Simulation summary

Cadmium substituting for silver (Cd<sub>Ag</sub>) in AgCu<sub>2</sub> (P-3m1) (1/9 substitution) was studied in DFT (r2SCAN), where its N(E) within ~0.4 eV of E<sub>F</sub> equals 0.296 states/eV per atom.